DFT results

GeS, nanosheet by HSEsol -> E_vac − E_CBM 3.09 eV
TiReS₄ [P6̄m2] by revPBE -> electronic density of states near the Fermi level (within about 0.2 eV) 0.696 states/eV per atom
Pb₂HfTiO₆ [P4mm], ε_biax = +2% in the (001) plane by SCAN (remark: doubtful) -> average electron effective mass 1.11 m_e
PtCu6 [R-3m], -2% biaxial strain in the (0001) plane by DFT-r2SCAN -> strain component in the direction normal to (0001) 1.630 %